CdMg<sub>2</sub>SeS<sub>2</sub> (Cmc2<sub>1</sub>, No. 36), N interstitial defect (N<sub>i</sub>) / the study of a defect (r2SCAN+rVV10, against HSE06's band edges) / defect formation energy at mid-gap under the most favorable growth conditions: 4.02 eV / interstitial formation energy at mid-gap (elemental reference): 2.99 eV
AgPS (Pnma, No. 62), H interstitial defect (H<sub>i</sub>) / the study of a defect (r2SCAN, against HSE06's band edges) / defect formation energy at mid-gap under the most favorable growth conditions: 1.53 eV
ordered CdTe<sub>0.2</sub>Se<sub>0.8</sub> (P3m1, No. 156), Zn interstitial defect (Zn<sub>i</sub>) / the study of a defect (r2SCAN+rVV10, against HSE06's band edges) / defect formation energy at mid-gap under the most favorable growth conditions: 1.03 eV / interstitial formation energy at mid-gap (elemental reference): 0.82 eV
Bi<sub>14</sub>O<sub>24</sub>S (Cm, No. 8), Cu-on-Bi substitution (CuBi) / the study of a defect (r2SCAN, against HSE06's band edges) / defect formation energy at mid-gap under the most favorable growth conditions: 0.78 eV
TiBa<sub>2</sub>Se<sub>4</sub> (P2<sub>1</sub>/m, No. 11), missing Se atom (VSe) / the study of a defect (r2SCAN, against HSE06's band edges) / defect formation energy at mid-gap under the most favorable growth conditions: 0.96 eV
LiCs<sub>2</sub>Cl<sub>3</sub> (Cmcm, No. 63), H interstitial defect (H<sub>i</sub>) / the study of a defect (r2SCAN, against HSE06's band edges) / defect formation energy at mid-gap under the most favorable growth conditions: 2.08 eV
Ba<sub>2</sub>AsS<sub>3</sub>I (Pnma, No. 62), missing Ba atom (VBa) / the study of a defect (r2SCAN+rVV10, against HSE06's band edges, with one trapped carrier's self-interaction removed) / defect formation energy at mid-gap under the most favorable growth conditions: 0.77 eV
ordered Ge<sub>0.1875</sub>Si<sub>0.8125</sub> (P1, No. 1), Ag-on-Si substitution (AgSi) / the study of a defect (r2SCAN, against HSE06's band edges) / defect formation energy at mid-gap under the most favorable growth conditions: 2.64 eV
Ga<sub>6</sub>Sr<sub>5</sub>O<sub>14</sub> (P2<sub>1</sub>/c, No. 14), Ge-on-Ga substitution (GeGa) / the study of a defect (r2SCAN, against HSE06's band edges, with one trapped carrier's self-interaction removed) / defect formation energy at mid-gap under the most favorable growth conditions: -0.27 eV
cinnabar (mercuric sulfide) (P3<sub>2</sub>21, No. 154), Li-on-Hg substitution (LiHg) / the study of a defect (r2SCAN+rVV10, against HSE06's band edges) / defect formation energy at mid-gap under the most favorable growth conditions: 0.46 eV
ZnBeSi<sub>2</sub>As<sub>4</sub> (I-4, No. 82), As-on-Si antisite (AsSi) / the study of a defect (r2SCAN, against HSE06's band edges) / defect formation energy at mid-gap under the most favorable growth conditions: 0.95 eV / defect formation energy at mid-gap on the lowest-energy site under the most favorable growth conditions: 0.86 eV
LuAP perovskite, Mg interstitial defect (Mg<sub>i</sub>) / the study of a defect (r2SCAN, against HSE06's band edges) / defect formation energy at mid-gap under the most favorable growth conditions: 5.05 eV / interstitial formation energy at mid-gap (elemental reference): 4.63 eV
Bi<sub>3</sub>LuO<sub>6</sub> (R-3, No. 148), Pb-on-Bi substitution (PbBi) / the study of a defect (r2SCAN, against HSE06's band edges) / defect formation energy at mid-gap under the most favorable growth conditions: -0.09 eV
diamond-cubic germanium (Fd-3m, No. 227), substitutional Hf impurity (HfGe) / the study of a defect (r2SCAN, against HSE06's band edges) / defect formation energy at mid-gap under the most favorable growth conditions: 3.49 eV
SnLa<sub>3</sub>O<sub>6</sub> (R-3, No. 148), Sr-on-La substitution (SrLa) / the study of a defect (r2SCAN, against HSE06's band edges) / defect formation energy at mid-gap under the most favorable growth conditions: -0.83 eV
zinc silicate (R-3, No. 148), Mn-on-Si substitution (MnSi) / the study of a defect (r2SCAN, against HSE06's band edges) / defect formation energy at mid-gap under the most favorable growth conditions: 1.73 eV
2H-SiC (P63mc), Al on Si's site / the study of a defect (r2SCAN, against HSE06's band edges) / defect formation energy at mid-gap under the most favorable growth conditions: 0.44 eV
V<sub>2</sub>Zn<sub>4</sub>O<sub>9</sub> (P2<sub>1</sub>, No. 4), Sn-on-vanadium substitution (Sn<sub>V</sub>) / the study of a defect (r2SCAN, against HSE06's band edges, with one trapped carrier's self-interaction removed) / defect formation energy at mid-gap under the most favorable growth conditions: 1.53 eV
Zr<sub>2</sub>ON<sub>2</sub> (C2/m, No. 12), C interstitial defect (C<sub>i</sub>) / the study of a defect (r2SCAN, against HSE06's band edges) / defect formation energy at mid-gap under the most favorable growth conditions: 1.97 eV / interstitial formation energy at mid-gap (elemental reference): 1.97 eV
ordered Mg<sub>2.5</sub>Zn<sub>0.5</sub>N<sub>2</sub> (Pmmn, No. 59), Br interstitial defect (Br<sub>i</sub>) / the study of a defect (r2SCAN, against HSE06's band edges, with one trapped carrier's self-interaction removed) / defect formation energy at mid-gap under the most favorable growth conditions: 4.10 eV / interstitial formation energy at mid-gap (elemental reference): 2.15 eV
ordered GeSe<sub>0.25</sub>S<sub>0.75</sub> (P-1, No. 2), Pb-on-Se substitution (PbSe) / the study of a defect (r2SCAN+rVV10, against HSE06's band edges) / defect formation energy at mid-gap under the most favorable growth conditions: 2.88 eV
ordered Mg<sub>0.75</sub>Hg<sub>0.25</sub>Te (P-43m, No. 215), P-on-Te substitution (PTe) / the study of a defect (r2SCAN+rVV10, against HSE06's band edges, with one trapped carrier's self-interaction removed) / defect formation energy at mid-gap under the most favorable growth conditions: 1.18 eV
pentasulfur hexanitride (C2/c, No. 15), Li interstitial defect (Li<sub>i</sub>) / the study of a defect (r2SCAN+rVV10, against HSE06's band edges) / defect formation energy at mid-gap under the most favorable growth conditions: -0.15 eV / interstitial formation energy at mid-gap (elemental reference): -2.42 eV
Be<sub>2</sub>CdSe<sub>3</sub> (Fdd2, No. 43), P interstitial defect (P<sub>i</sub>) / the study of a defect (r2SCAN, against HSE06's band edges) / defect formation energy at mid-gap under the most favorable growth conditions: 2.96 eV / interstitial formation energy at mid-gap (elemental reference): 2.96 eV
Zn<sub>4</sub>CdTe<sub>4</sub>Se (Imm2, No. 44), Ge-on-Se substitution (GeSe) / the study of a defect (r2SCAN+rVV10, against HSE06's band edges) / defect formation energy at mid-gap under the most favorable growth conditions: 1.74 eV / defect formation energy at mid-gap on the lowest-energy site under the most favorable growth conditions: 1.74 eV
CuNbO3 (C2/m), W on Cu's site / the study of a defect (r2SCAN, against HSE06's band edges) / defect formation energy at mid-gap under the most favorable growth conditions: 5.15 eV
BaAlBO4 (Cm), Fe on Al's site / the study of a defect (r2SCAN, against HSE06's band edges) / defect formation energy at mid-gap under the most favorable growth conditions: 0.56 eV
SnZnAsP (I2<sub>1</sub>2<sub>1</sub>2<sub>1</sub>, No. 24), S interstitial defect (S<sub>i</sub>) / the study of a defect (r2SCAN, against HSE06's band edges) / defect formation energy at mid-gap under the most favorable growth conditions: 2.35 eV / interstitial formation energy at mid-gap (elemental reference): 1.23 eV
rock salt lead(II) selenide, Zn interstitial defect (Zn<sub>i</sub>) / the study of a defect (r2SCAN+rVV10, against HSE06's band edges) / defect formation energy at mid-gap under the most favorable growth conditions: 0.92 eV / interstitial formation energy at mid-gap (elemental reference): 0.60 eV
ZnCu<sub>2</sub>SiTe<sub>2</sub>S<sub>2</sub> (C2, No. 5), Co-on-Si substitution (CoSi) / the study of a defect (r2SCAN, against HSE06's band edges) / defect formation energy at mid-gap under the most favorable growth conditions: 1.33 eV
scandium sesquisulfide (Fddd, No. 70), Pd-on-Sc substitution (PdSc) / the study of a defect (r2SCAN, against HSE06's band edges) / defect formation energy at mid-gap under the most favorable growth conditions: 1.11 eV
CdMgSi<sub>2</sub>P<sub>4</sub> (I-4, No. 82), In-on-Si substitution (InSi) / the study of a defect (r2SCAN, against HSE06's band edges) / defect formation energy at mid-gap under the most favorable growth conditions: 0.91 eV / defect formation energy at mid-gap on the lowest-energy site under the most favorable growth conditions: 0.90 eV